DFT results

We ran r2SCAN on CaY2Ag3 [P4/mmm] and found that its resistivity–mean free path product along the worst axis is 17.4 ×10⁻¹⁶ Ω m².